Relaxed structures from a DFT study of Zn on Hf's site near the interface of amorphous HfO2 on amorphous InGaZn4O7

They can include metastable forms and reference structures, such as a clean host or a free molecule. Learned potentials proposed many of the starting structures, and made any amorphous part.

A periodic cell (Ga11Hf39In11O157Zn45, charge +2), relaxed in r2SCAN:
263
Lattice="11 0 0 0 11 0 0 0 26.5684" pbc="T T T"
O 5.03 8.779 0.282
O 3.083 6.782 0.582
O 0.045 7.218 0.596
In 1.413 2.616 0.828
O 9.511 9.499 0.879
Zn 10.936 10.861 0.937
Zn 6.12 1.728 1.145
Zn 7.305 6.806 1.129
O 6.13 8.542 1.146
O 1.809 10.03 1.05
Zn 3.413 0.223 1.379
O 1.528 4.603 1.4
O 6.033 5.344 1.398
Zn 2.692 8.458 1.573
In 7.623 10.33 1.555
O 5.259 0.088 1.966
O 10.869 1.596 1.996
Zn 4.38 6.152 1.965
O 7.865 1.337 2.143
Zn 10.073 7.939 2.205
O 2.654 1.808 2.361
O 8.826 4.038 2.7
O 8.395 7.102 2.665
Ga 9.276 2.28 2.762
O 5.481 2.82 2.754
Zn 6.848 4.175 2.758
O 4.022 7.86 2.907
Zn 1.359 5.214 3.175
Zn 5.317 9.203 3.206
O 7.119 9.74 3.506
In 3.628 3.318 3.612
O 3.414 5.437 3.556
Zn 5.246 0.951 3.725
Zn 1.019 1.748 3.656
O 0.037 6.505 3.657
O 10.218 9.149 3.915
In 8.953 5.669 4.115
O 1.601 3.537 4.289
O 4.185 10.424 4.319
O 9.928 1.82 4.5
O 6.99 4.848 4.619
O 2.105 8.367 4.578
Ga 3.475 6.984 4.702
Zn 8.221 8.787 4.689
Zn 10.112 10.916 4.72
Ga 0.335 7.934 4.794
O 1.284 0.291 5.068
O 4.714 2.239 5.143
Ga 2.709 10.001 5.238
Zn 6.238 3.37 5.552
O 5.034 7.433 5.592
O 8.239 7.155 5.673
Zn 1 4.658 5.844
O 10.002 4.932 5.839
Zn 9.519 3.036 6.072
Zn 6.467 6.159 6.084
O 8.857 10.317 6.099
O 2.379 6.068 6.187
O 5.978 10.827 6.502
Ga 1.163 1.337 6.63
O 0.059 7.899 6.601
O 7.713 2.401 6.689
Zn 5.34 9.013 6.676
Zn 4.643 1.179 6.752
Ga 7.646 0.478 6.915
O 0.468 2.999 6.879
O 5.339 4.594 6.922
O 3.207 9.385 6.948
In 9.441 6.533 7.337
O 2.816 1.056 7.393
Zn 10.2 9.552 7.423
Zn 3.647 5.275 7.506
Zn 1.948 7.685 7.574
O 0.022 0.333 7.677
O 7.648 5.483 8
O 6.32 8.295 8.305
In 6.563 3.647 8.433
O 5.195 2.028 8.485
Ga 2.627 10.438 8.495
O 7.736 0.278 8.743
Zn 0.627 3.87 8.691
O 10.711 5.575 8.727
O 3.417 6.899 8.832
O 9.363 8.365 8.765
O 1.352 9.125 8.845
O 2.591 4.139 8.876
Zn 3.306 2.347 9.199
Ga 0.216 0.922 9.428
Zn 4.619 8.343 9.386
Zn 5.751 0.526 9.549
In 6.74 6.456 9.599
O 4.178 10.239 9.594
O 2.023 0.79 9.83
O 10.665 2.6 9.801
In 7.681 9.345 9.782
O 5.329 4.907 10.036
Zn 8.261 1.356 10.417
O 7.353 3.122 10.416
In 3.276 5.512 10.447
In 10.896 8.932 10.351
O 10.098 10.886 10.396
Ga 10.285 5.905 10.46
O 6.035 8.014 10.825
O 8.432 6.125 10.882
O 4.05 2.114 11.051
O 0.525 7.106 11.102
O 6.873 10.995 11.067
Zn 5.567 3.36 11.365
O 8.911 8.888 11.509
In 3.333 10.997 11.512
Zn 8.415 4.267 11.634
O 10.416 4.546 11.722
Zn 10.774 2.624 11.76
O 1.599 9.81 11.937
O 2.288 4.605 12.083
O 3.714 6.9 12.095
Zn 2.07 7.968 12.167
O 9.076 1.611 12.288
Zn 9.409 10.646 12.251
Zn 2.739 2.682 12.403
Zn 8.309 7.383 12.539
Ga 5.178 7.959 12.535
O 4.722 9.757 12.598
Zn 6.407 10.795 12.924
O 1.018 1.843 12.986
Zn 0.563 5.466 13.054
O 5.153 4.025 13.171
O 6.543 7.046 13.41
O 3.705 0.942 13.467
O 8.194 4.122 13.569
Zn 3.497 5.148 13.602
Zn 1.063 10.886 13.686
O 6.549 1.627 13.778
O 1.401 7.13 13.778
Ga 8.281 2.29 13.86
O 9.562 6.68 13.871
O 10.223 9.996 13.877
Zn 6.495 5.103 13.97
Zn 10.755 8.143 14.305
O 7.171 9.609 14.281
O 2.973 3.216 14.389
O 10.958 4.293 14.643
Zn 4.095 10.267 14.575
Hf 4.828 2.26 14.681
O 4.521 8.243 14.741
O 2.2 9.752 14.886
Hf 1.151 2.713 14.995
O 9.337 1.553 15.179
Hf 9.303 5.276 15.333
O 3.135 5.773 15.437
Hf 2.583 7.729 15.411
Hf 8.756 10.352 15.361
Hf 6.526 7.864 15.509
O 0.993 0.881 15.624
O 7.283 5.913 15.604
O 4.776 0.691 16
O 5.142 3.774 16.05
O 0.647 7.985 16.143
O 8.485 8.365 16.101
O 8.232 3.784 16.248
O 7.542 0.5 16.525
O 10.245 10.035 16.637
O 1.878 3.324 16.822
Hf 1.321 10.289 16.866
O 5.399 6.569 17.01
O 5.901 9.113 17.006
Hf 3.428 4.651 17.118
O 9.838 6.039 17.126
Hf 8.764 2.076 17.215
O 2.901 8.769 17.191
Hf 6.632 4.741 17.372
Hf 10.097 8.05 17.441
Hf 5.858 0.081 17.644
O 1.977 0.684 18.11
O 10.291 3.525 18.095
Hf 4.488 7.941 18.168
O 10.191 1.047 18.303
O 7.286 2.889 18.337
O 2.998 6.228 18.331
Hf 0.954 2.304 18.526
O 4.926 4.283 18.514
O 0.342 9.387 18.646
O 7.727 5.853 18.771
O 8.772 8.671 18.917
O 4.726 9.895 18.946
O 7.531 0.299 18.978
O 5.114 1.504 19.201
Hf 9.619 5.115 19.195
O 2.351 3.795 19.253
O 0.311 6.822 19.346
Hf 9.39 10.606 19.568
O 5.654 7.406 19.801
Hf 4.221 3.23 20.093
Hf 1.892 5.68 20.085
Hf 7.693 7.625 20.235
Hf 7.241 2.001 20.272
O 8.665 3.656 20.415
Hf 1.082 8.765 20.367
O 0.658 1.992 20.538
Hf 4.372 10.969 20.545
O 2.768 7.573 20.637
O 2.418 10.289 20.635
O 9.005 1.138 20.837
O 10.979 4.67 20.772
O 9.02 6.389 20.969
O 5.929 3.382 21.141
O 10.898 10.344 21.058
O 3.362 1.664 21.195
O 3.637 5.031 21.209
O 8.406 9.526 21.306
O 6.222 0.484 21.368
Hf 10.04 2.739 21.575
Hf 4.75 7.355 21.64
O 4.769 9.414 21.835
Hf 1.609 0.721 21.867
O 6.785 7.949 22.104
O 10.995 7.969 22.082
O 1.436 5.946 22.361
Hf 10.278 5.896 22.466
Hf 6.673 10.002 22.607
O 7.917 2.503 22.731
O 5.829 5.881 22.68
Hf 9.982 9.844 22.88
O 10.869 1.175 22.983
O 1.815 3.26 22.983
Hf 6.585 4.041 22.984
O 1.463 9.77 23.079
O 10.356 3.937 23.229
Hf 3.015 4.726 23.156
O 3.612 7.242 23.313
O 8.344 5.457 23.525
Hf 1.609 7.74 23.471
O 8.315 10.815 23.61
O 4.668 3.535 23.66
O 2.446 0.94 23.817
O 8.907 8.225 23.807
O 5.716 0.705 24.059
Hf 7.161 7.081 24.069
O 5.87 8.75 24.372
Hf 0.556 2.538 24.487
Hf 7.783 1.464 24.631
O 0.098 6.791 24.566
Hf 4.056 1.925 24.823
Zn 9.145 4.128 24.919
O 2.64 5.752 24.91
O 10.785 9.712 24.891
O 7.168 3.534 25
Hf 1.819 10.482 25.111
O 9.53 2.142 25.162
O 2.439 8.547 25.213
O 5.679 6.111 25.307
Hf 4.109 7.311 25.384
O 2.404 2.95 25.562
Zn 5.517 10.32 25.556
Hf 9.852 8.129 25.718
O 0.03 4.19 25.774
O 3.688 0.138 25.93
O 0.769 0.995 26.04
O 8.118 7.129 25.98
Zn 5.854 4.378 26.23
O 7.088 0.298 26.291
O 5.05 2.637 26.412
Hf 1.184 5.757 26.351

A periodic cell (Ga11Hf39In11O157Zn45, charge -1, net moment 1 μB), relaxed in r2SCAN:
263
Lattice="11 0 0 0 11 0 0 0 26.5684" pbc="T T T"
O 7.772 8.614 0.154
O 4.737 8.768 0.39
O 3.046 6.707 0.572
O 10.95 7.233 0.596
In 1.64 2.683 0.732
Zn 7.561 6.831 0.978
O 9.894 9.677 1.059
Zn 0.258 10.973 1.103
Zn 6.041 1.73 1.189
O 1.55 4.636 1.384
O 6.181 5.519 1.358
Zn 2.847 8.471 1.429
In 7.94 10.389 1.369
O 1.911 10.073 1.586
Zn 4.425 6.125 1.896
O 5.319 0.129 2.029
O 0.015 1.759 1.982
Zn 3.385 0.13 2.211
O 7.941 1.308 2.227
Zn 10.238 8.041 2.226
Zn 5.453 9.101 2.264
O 2.71 1.956 2.383
O 5.564 3.072 2.477
O 8.933 4.073 2.622
Ga 9.368 2.31 2.702
Zn 6.976 4.302 2.665
O 8.534 7.124 2.703
O 4.192 7.822 2.915
Zn 1.568 5.147 3.198
O 7.067 9.667 3.283
O 3.578 5.38 3.574
Zn 1.07 1.853 3.68
In 3.852 3.214 3.655
O 0.187 6.407 3.711
O 10.272 9.076 3.984
Zn 5.78 0.197 4.062
In 9.124 5.62 4.085
O 3.89 10.68 4.132
Zn 8.199 8.51 4.283
O 1.796 3.518 4.417
O 9.982 1.839 4.465
O 7.126 4.821 4.575
Ga 3.651 7.014 4.603
O 2.192 8.298 4.617
Zn 10.147 10.895 4.686
Ga 0.423 7.859 4.819
O 5.069 2.087 4.971
O 1.226 0.269 5.075
Ga 2.685 9.984 5.212
Zn 6.422 3.32 5.481
O 8.3 7.127 5.625
O 5.082 7.344 5.712
Zn 1.078 4.645 5.884
O 10.068 4.902 5.867
Zn 9.594 3.001 6.067
Zn 6.557 6.1 6.051
O 8.926 10.399 6.101
O 2.411 6.053 6.247
O 6.05 10.815 6.185
Zn 4.675 1.214 6.635
Ga 1.191 1.305 6.629
O 0.106 7.883 6.625
O 7.797 2.394 6.725
Zn 5.41 8.985 6.67
Ga 7.672 0.471 6.887
O 0.485 2.953 6.913
O 5.398 4.502 6.862
O 3.291 9.427 6.914
In 9.48 6.526 7.314
O 2.875 1.077 7.362
Zn 10.177 9.537 7.354
Zn 3.74 5.269 7.459
Zn 2.022 7.637 7.558
O 0.146 0.243 7.724
O 7.66 5.494 7.97
O 6.351 8.339 8.311
O 5.242 1.968 8.408
In 6.598 3.612 8.401
Ga 2.668 10.43 8.47
O 7.666 0.236 8.709
Zn 0.672 3.862 8.699
O 10.707 5.541 8.733
O 3.516 6.862 8.831
O 9.394 8.37 8.753
O 2.637 4.12 8.864
O 1.489 9.046 8.884
Zn 3.357 2.325 9.153
Ga 0.255 0.911 9.446
Zn 4.643 8.344 9.405
Zn 5.75 0.534 9.592
In 6.747 6.444 9.577
O 4.209 10.235 9.591
O 2.062 0.767 9.818
O 10.701 2.587 9.809
In 7.699 9.331 9.79
O 5.37 4.869 10.017
In 10.936 8.932 10.308
Zn 8.282 1.316 10.425
O 7.379 3.083 10.389
In 3.314 5.485 10.441
O 10.093 10.886 10.389
Ga 10.287 5.894 10.461
O 6.062 7.983 10.826
O 8.433 6.105 10.869
O 4.092 2.089 11.008
O 0.518 7.101 11.091
O 6.903 10.981 11.086
Zn 5.586 3.338 11.364
O 8.938 8.868 11.499
In 3.34 10.972 11.52
Zn 8.412 4.247 11.623
O 10.414 4.535 11.724
Zn 10.766 2.612 11.774
O 1.586 9.794 11.923
O 2.294 4.583 12.063
O 3.716 6.897 12.069
Zn 2.062 7.948 12.165
O 9.079 1.587 12.311
Zn 9.419 10.614 12.273
Zn 2.748 2.65 12.381
Zn 8.311 7.376 12.537
Ga 5.177 7.945 12.548
O 4.73 9.735 12.579
O 1.019 1.806 12.967
Zn 6.393 10.785 12.952
Zn 0.542 5.457 13.072
O 5.133 4.014 13.158
O 3.724 0.939 13.443
O 6.556 7.043 13.407
O 8.159 4.099 13.543
Zn 3.457 5.103 13.626
Zn 1.048 10.855 13.698
O 6.535 1.621 13.796
O 1.398 7.113 13.776
Ga 8.271 2.27 13.887
O 9.557 6.658 13.867
O 10.209 9.961 13.909
Zn 6.467 5.102 13.959
O 7.179 9.609 14.31
O 2.933 3.196 14.381
Zn 10.749 8.108 14.365
O 10.915 4.258 14.625
Zn 4.078 10.264 14.597
Hf 4.795 2.247 14.688
O 4.529 8.217 14.73
O 2.184 9.719 14.876
Hf 1.121 2.681 14.992
O 9.329 1.532 15.204
Hf 9.255 5.249 15.326
O 3.093 5.752 15.446
Hf 2.59 7.717 15.424
Hf 8.764 10.306 15.43
Hf 6.51 7.864 15.55
O 0.994 0.844 15.616
O 7.237 5.9 15.596
O 4.755 0.692 16.022
O 5.065 3.77 16.047
O 8.474 8.344 16.145
O 8.163 3.749 16.206
O 0.655 7.915 16.173
O 7.539 0.461 16.572
O 10.282 9.972 16.686
O 1.811 3.309 16.809
Hf 1.331 10.264 16.897
O 5.367 6.593 17.025
O 9.776 6.017 17.084
O 5.884 9.116 17.053
Hf 8.72 2.082 17.239
Hf 3.343 4.657 17.158
O 2.923 8.789 17.171
Hf 6.576 4.729 17.369
Hf 10.143 7.992 17.533
Hf 5.825 0.088 17.687
O 1.918 0.696 18.127
O 10.216 3.513 18.079
Hf 4.462 7.937 18.22
O 10.129 1.019 18.317
O 7.233 2.887 18.336
O 2.958 6.263 18.354
Hf 0.871 2.31 18.537
O 4.859 4.3 18.504
O 7.663 5.819 18.713
O 0.455 9.293 18.698
O 7.457 0.312 19.041
O 8.778 8.708 18.953
O 4.663 9.928 18.98
O 5.078 1.533 19.221
O 2.264 3.85 19.204
Hf 9.541 5.141 19.188
O 0.167 6.689 19.217
Hf 9.306 10.649 19.639
O 5.593 7.442 19.87
Hf 4.138 3.293 20.114
Hf 1.773 5.691 20.138
Hf 7.172 2.034 20.323
Hf 7.632 7.746 20.322
O 8.614 3.682 20.423
O 0.54 2.04 20.526
Hf 1.084 8.892 20.51
Hf 4.339 0.047 20.577
O 2.681 7.574 20.663
O 2.374 10.391 20.715
O 10.88 4.699 20.831
O 8.945 1.196 20.877
O 8.972 6.468 20.889
O 3.28 1.751 21.149
O 5.879 3.49 21.087
O 10.81 10.405 21.107
O 3.437 4.913 21.294
O 8.3 9.56 21.343
O 6.158 0.553 21.438
Hf 9.963 2.821 21.635
Hf 4.643 7.436 21.744
O 4.748 9.492 21.838
Hf 1.523 0.856 21.916
O 10.901 7.979 22.109
O 6.702 7.953 22.18
O 1.358 5.936 22.386
Hf 10.13 5.952 22.498
O 7.806 2.565 22.701
Hf 6.58 10.041 22.735
O 5.539 5.942 22.809
O 1.481 3.107 22.859
Hf 6.468 4.143 22.951
Hf 9.926 9.891 22.984
O 10.754 1.157 23.074
O 1.337 9.767 23.08
Hf 2.769 4.519 23.248
O 8.096 5.559 23.202
O 10.143 4.032 23.335
O 3.515 7.647 23.383
O 4.532 3.477 23.572
Hf 1.485 7.698 23.567
O 2.571 0.873 23.688
O 8.261 10.907 23.66
O 8.736 8.304 23.915
O 5.711 0.721 24.084
Hf 7.072 7.072 24.154
O 5.802 8.816 24.426
Hf 7.698 1.617 24.585
Hf 0.316 2.615 24.574
O 10.927 6.771 24.556
Hf 4.096 1.82 24.808
O 2.493 5.882 24.78
O 7.04 3.654 24.929
O 10.682 9.698 24.927
Hf 1.802 10.524 25.02
Zn 9.02 4.488 25.154
O 9.391 2.271 25.286
O 2.368 3.065 25.31
O 5.576 6.228 25.397
Hf 4.084 7.541 25.432
O 2.185 8.558 25.376
O 0.026 4.238 25.836
O 8.413 6.319 25.762
Hf 9.637 8.192 25.835
Zn 5.455 10.274 25.84
O 3.584 0.128 25.882
O 0.826 1.049 26.019
Zn 5.788 4.457 26.254
O 6.946 0.553 26.381
O 4.955 2.702 26.421
Hf 1.148 5.846 26.355

A periodic cell (Ga11Hf39In11O157Zn45, charge +1, net moment 1 μB), relaxed in HSE06:
263
Lattice="11 0 0 0 11 0 0 0 26.5684" pbc="T T T"
O 5.195 8.684 0.267
O 3.096 6.796 0.56
O 0.062 7.226 0.602
In 1.442 2.598 0.815
O 9.5 9.495 0.888
Zn 10.939 10.86 0.917
O 6.267 8.458 0.964
Zn 6.089 1.683 1.133
Zn 7.436 6.622 1.114
O 1.811 10.018 1.055
Zn 3.418 0.214 1.38
O 1.517 4.586 1.371
O 6.04 5.311 1.383
Zn 2.642 8.426 1.596
In 7.626 10.345 1.588
O 5.266 0.014 1.963
O 10.878 1.597 1.988
Zn 4.409 6.172 1.953
O 7.849 1.319 2.223
Zn 10.083 7.947 2.217
O 2.658 1.81 2.352
O 8.464 7.014 2.645
O 5.456 2.802 2.718
O 8.829 4.011 2.708
Ga 9.286 2.261 2.768
Zn 6.843 4.13 2.759
O 4.036 7.883 2.881
Zn 1.386 5.197 3.147
Zn 5.261 9.265 3.374
O 3.434 5.436 3.538
O 7.128 9.623 3.47
In 3.644 3.318 3.612
Zn 5.268 0.982 3.711
Zn 1.03 1.748 3.651
O 0.075 6.475 3.69
O 10.235 9.125 3.936
In 8.974 5.634 4.118
O 1.625 3.534 4.279
O 4.125 10.535 4.375
O 9.952 1.813 4.499
O 6.997 4.845 4.597
O 2.111 8.375 4.578
Ga 3.475 6.989 4.677
Zn 8.248 8.783 4.717
Zn 10.137 10.906 4.743
Ga 0.351 7.909 4.809
O 1.26 0.288 5.087
O 4.731 2.312 5.154
Ga 2.688 10.007 5.268
O 5.031 7.489 5.537
Zn 6.261 3.4 5.6
O 8.244 7.127 5.689
Zn 1.016 4.651 5.83
O 10.009 4.919 5.842
Zn 6.445 6.196 5.992
Zn 9.54 3.019 6.077
O 8.86 10.321 6.105
O 2.404 6.064 6.173
O 5.984 10.829 6.508
Ga 1.167 1.333 6.649
O 0.058 7.885 6.61
Zn 4.641 1.189 6.712
O 7.734 2.394 6.695
Zn 5.324 9.017 6.72
Ga 7.644 0.478 6.925
O 0.494 3 6.885
O 5.4 4.677 6.955
O 3.192 9.37 6.966
In 9.444 6.506 7.345
O 2.823 1.029 7.382
Zn 10.196 9.546 7.432
Zn 3.668 5.295 7.518
Zn 1.95 7.685 7.594
O 0.022 0.336 7.688
O 7.738 5.431 8.11
O 6.314 8.276 8.32
O 5.216 2.046 8.459
In 6.572 3.665 8.46
Ga 2.63 10.433 8.513
O 7.735 0.262 8.747
Zn 0.649 3.883 8.701
O 10.74 5.595 8.739
O 3.412 6.899 8.849
O 9.348 8.367 8.769
O 2.619 4.146 8.886
O 1.338 9.135 8.855
Zn 3.326 2.345 9.195
Ga 0.234 0.919 9.437
Zn 4.625 8.331 9.428
Zn 5.743 0.53 9.528
In 6.765 6.453 9.61
O 4.179 10.233 9.601
O 2.039 0.789 9.823
O 10.707 2.6 9.806
In 7.667 9.344 9.792
O 5.346 4.919 10.051
In 10.867 8.935 10.335
Zn 8.237 1.348 10.437
O 7.35 3.12 10.432
O 10.115 10.891 10.405
In 3.304 5.512 10.461
Ga 10.283 5.916 10.465
O 6.071 8.005 10.829
O 8.443 6.131 10.906
O 4.056 2.107 11.04
O 0.489 7.139 11.116
O 6.86 10.995 11.061
Zn 5.56 3.352 11.378
In 3.353 0.002 11.532
O 8.903 8.9 11.499
Zn 8.428 4.271 11.637
O 10.429 4.554 11.716
Zn 10.77 2.627 11.764
O 3.709 6.959 12.022
O 1.618 9.845 11.952
O 2.312 4.627 12.094
Zn 2.058 7.99 12.159
O 9.074 1.616 12.295
Zn 9.417 10.646 12.252
Zn 2.742 2.688 12.405
Zn 8.312 7.395 12.549
Ga 5.177 7.967 12.527
O 4.717 9.748 12.598
Zn 6.374 10.807 12.925
O 1.021 1.86 12.992
Zn 0.554 5.48 13.066
O 5.147 4.029 13.184
O 6.533 7.053 13.41
O 3.742 0.963 13.457
O 8.192 4.123 13.571
Zn 3.479 5.109 13.651
Zn 1.063 10.888 13.692
O 6.55 1.636 13.781
O 1.409 7.147 13.778
Ga 8.275 2.294 13.865
O 9.562 6.684 13.888
O 10.214 9.998 13.881
Zn 6.5 5.109 13.968
Zn 10.759 8.147 14.321
O 7.173 9.614 14.274
O 2.961 3.216 14.417
O 10.947 4.301 14.649
Zn 4.08 10.279 14.602
Hf 4.817 2.255 14.677
O 4.513 8.225 14.75
O 2.19 9.758 14.912
Hf 1.138 2.714 14.995
O 9.322 1.561 15.187
Hf 9.293 5.279 15.349
Hf 2.58 7.739 15.417
Hf 8.745 10.356 15.362
O 3.107 5.778 15.462
Hf 6.509 7.87 15.503
O 0.98 0.887 15.623
O 7.279 5.921 15.605
O 4.771 0.712 16.02
O 5.12 3.79 16.055
O 8.475 8.376 16.1
O 0.642 7.989 16.156
O 8.216 3.791 16.255
O 7.527 0.507 16.509
O 10.237 10.038 16.631
O 1.847 3.326 16.826
Hf 1.306 10.295 16.866
O 5.405 6.582 17.014
O 5.891 9.123 16.999
Hf 3.406 4.638 17.127
O 9.831 6.054 17.139
Hf 8.745 2.075 17.224
O 2.896 8.767 17.204
Hf 6.61 4.745 17.367
Hf 10.078 8.071 17.435
Hf 5.857 0.09 17.642
O 1.958 0.693 18.105
O 10.272 3.528 18.082
Hf 4.492 7.95 18.162
O 10.178 1.058 18.3
O 7.268 2.901 18.335
O 3.002 6.229 18.34
Hf 0.932 2.307 18.522
O 4.91 4.282 18.513
O 0.315 9.404 18.649
O 7.708 5.855 18.768
O 8.756 8.684 18.916
O 4.732 9.896 18.945
O 7.546 0.331 18.951
O 5.106 1.501 19.198
O 2.346 3.799 19.231
Hf 9.583 5.103 19.189
O 0.34 6.863 19.379
Hf 9.387 10.617 19.567
O 5.648 7.426 19.811
Hf 4.207 3.228 20.087
Hf 1.896 5.69 20.076
Hf 7.687 7.645 20.241
Hf 7.23 2.002 20.267
O 8.657 3.65 20.402
Hf 1.064 8.757 20.363
O 0.643 1.993 20.536
Hf 4.361 10.969 20.538
O 2.41 10.285 20.635
O 10.961 4.675 20.749
O 2.759 7.573 20.658
O 8.992 1.135 20.837
O 9.018 6.397 20.937
O 5.914 3.376 21.135
O 10.888 10.338 21.059
O 3.351 1.659 21.179
O 3.606 4.999 21.206
O 6.221 0.463 21.325
O 8.401 9.532 21.304
Hf 10.021 2.729 21.573
Hf 4.751 7.385 21.649
Hf 1.598 0.718 21.86
O 4.755 9.432 21.858
O 6.777 7.976 22.111
O 10.97 7.967 22.091
O 1.413 5.94 22.36
Hf 10.269 5.881 22.43
Hf 6.665 10.034 22.605
O 7.912 2.522 22.711
O 5.827 5.897 22.659
Hf 9.974 9.854 22.887
O 10.864 1.168 22.978
O 1.8 3.234 22.976
Hf 6.577 4.053 22.973
Hf 2.986 4.706 23.143
O 1.439 9.765 23.07
O 10.347 3.938 23.207
O 3.583 7.201 23.294
O 8.338 5.481 23.476
Hf 1.588 7.74 23.457
O 8.304 10.832 23.604
O 4.651 3.551 23.653
O 2.461 0.91 23.797
O 8.88 8.266 23.842
O 5.726 0.748 24.019
Hf 7.156 7.084 24.066
O 5.823 8.724 24.406
Hf 0.533 2.54 24.487
Hf 7.77 1.486 24.626
O 0.1 6.807 24.575
Hf 4.061 1.911 24.791
Zn 9.135 4.147 24.896
O 2.636 5.732 24.909
O 10.793 9.707 24.896
O 7.161 3.547 24.971
O 9.523 2.149 25.143
Hf 1.831 10.479 25.1
O 2.454 8.545 25.181
O 5.678 6.098 25.285
Hf 4.09 7.268 25.337
O 2.388 2.936 25.543
Zn 5.551 10.385 25.523
O 0.016 4.208 25.748
Hf 9.856 8.131 25.722
O 3.693 0.122 25.921
O 0.774 0.99 26.03
O 8.162 7.052 25.961
Zn 5.825 4.352 26.209
O 7.12 0.324 26.314
Hf 1.172 5.752 26.336
O 5.034 2.602 26.386
